Calculated properties

compound  space group  case  measured  theory  remark  result
FeSi4P4  P1  (101) surface, no spin  -  r²SCAN  may be polar  surface energy 1.40 J/m2
monoclinic Ho$_4$Pd$_3$AgAs$_4$  Pm, no. 6  -  -  r²SCAN  -  density 9.96 g/cm³; energy above competing phases 105 meV/atom; states at Fermi level 0.39 per eV per atom
Sc4Ga2N  I4/mmm  -  -  r²SCAN+rVV10  -  bulk modulus 95 GPa
CaAlBi  I4/mmm  -  -  r²SCAN+rVV10  -  net magnetic moment 0.00 μB/atom
cubic In$_3$AlO$_6$  Ia$\bar{3}$, no. 206  -  -  r²SCAN  -  shear modulus 79 GPa; Young's modulus 208 GPa
monoclinic Gd$_{12}$Ta$_3$PO$_{28}$  C2/m, no. 12  -  -  r²SCAN  -  bulk modulus 141 GPa
L10 FeNi  P4/mmm, no. 123  (101) surface plane  -  r²SCAN  on (101), next to Fe and Ni  energy of CO2's fragments side by side in r2SCAN -1.17 eV
Sc5As4Te  P63/mmc  (0001) surface  -  r²SCAN+rVV10  -  work function 4.50 eV
trigonal Cu$_{18}$MgSc$_{17}$O$_{36}$  P$\bar{3}$m1, no. 164  -  -  r²SCANh  -  volume 12.6 Å³/atom
Pd8TlTe2  C2/m  -  -  r²SCAN  -  volume 17.3 Å³/atom
hexagonal Hf$_5$CSb$_3$  P6$_3$/mcm, no. 193  (21$\bar{3}$0) surface plane  -  r²SCAN  -  work function 4.12 eV
BaPd2Ga3  P6/mmm  -  -  r²SCAN  -  net magnetic moment 0.00 μB/atom
hexagonal BaPt  P6$_3$/mmc, no. 194  -  -  r²SCAN  -  net magnetic moment 0.00 μB/atom
trigonal NiRhAl  P$\bar{3}$m1, no. 164  -  -  r²SCAN  -  net magnetic moment 0.00 μB/atom
tetragonal VCoSn$_4$  I422, no. 97  -  -  r²SCAN  -  mean energy of a set of vacancies 1.12 eV
orthorhombic RuIr$_2$  Immm, no. 71  (101) surface plane  -  r²SCAN  -  work function 5.37 eV
RuNb8Mo3O32  P1  -  -  r²SCAN  -  volume 14.1 Å³/atom
MgSnO3  R3c  -  -  HSE06  -  net magnetic moment 0.00 μB/atom
O3-potassium chromium disulfide  -  -  ordered moment = 3.04 μB (for Cr, powder neutron diffraction)  r²SCAN+rVV10  the magnetic order is undecided  largest atomic moment 2.83 μB; magnetisation 0.43 T; lead of parallel spins over the best other order 0.0 meV per magnetic atom
cubic TaW  Fd$\bar{3}$m, no. 227  C$_{\mathrm{i}}$  -  r²SCAN  -  volume that one added C atom takes up 8.4 Å³; change of the cell's net moment with one C atom added 0.00 μB
monoclinic Cu$_2$ZnIn$_2$S$_5$  Cm, no. 8  -  -  the study of doping limits (r²SCAN+rVV10, against HSE06's band edges)  -  n-type doping limit below the conduction-band bottom 0.30 eV; p-type doping limit above the valence-band top 0.09 eV
Mg7HgCd8Te4Se12  P1  (131) surface  -  r²SCAN  -  surface energy 0.39 J/m2
Sc3PbO  Pm-3m  -  -  r²SCAN+rVV10  -  elongation of the equilibrium shape 1; flatness of the equilibrium shape 1; share of the equilibrium shape on its main form of face 50 %; mean surface energy of the equilibrium shape 1.072 J/m²; formation energy of a 5 nm particle -1.387 eV per atom; sphericity of the equilibrium shape 0.95
monoclinic Li$_3$Sc(BO$_3$)$_2$  P2$_1$/c, no. 14  -  -  HSE06  -  theoretical band gap 6.70 eV